Computed values

Within OFR2, SrN6 (P21/m) is found to have an energy at which optical absorption first reaches 10 per micrometre of 4.285 eV, an optical reflectivity at a wavelength of 589 nm of 13.69 %, a refractive index at a wavelength of 589 nm of 2.175, an extinction coefficient k at 589 nm of 0.000, a refractive index at a wavelength of 193 nm of 0.488 and an extinction coefficient k at 193 nm of 1.659.
Within HSE06, Y2SiCrO8 (I-4, No. 82) is found to have an energy at which optical absorption first reaches 10 per micrometre of 2.452 eV, an optical reflectivity at a wavelength of 589 nm of 21.79 %, a refractive index at a wavelength of 589 nm of 2.728, an extinction coefficient k at 589 nm of 0.234, a refractive index at a wavelength of 193 nm of 1.814 and an extinction coefficient k at 193 nm of 0.679.
Within HSE06, Rb3CoH6 (Fm-3m, No. 225) (+2.4% (111) biaxial strain) is found to have an energy at which optical absorption first reaches 10 per micrometre of 5.192 eV, an optical reflectivity at a wavelength of 589 nm of 8.132 %, a refractive index at a wavelength of 589 nm of 1.798, an extinction coefficient k at 589 nm of 0.000, a refractive index at a wavelength of 193 nm of 1.952 and an extinction coefficient k at 193 nm of 1.186.
B4BiAsSb2 (Amm2) (+1.6% biaxial strain in the (001) plane, other dimensions held) was studied in LAK, where its energy at which optical absorption first reaches 10 per micrometre equals 2.792 eV, its optical reflectivity at a wavelength of 589 nm equals 32.42 %, its refractive index at a wavelength of 589 nm equals 3.643, its extinction coefficient k at 589 nm equals 0.076, its refractive index at a wavelength of 193 nm equals 2.070 and its extinction coefficient k at 193 nm equals 3.103.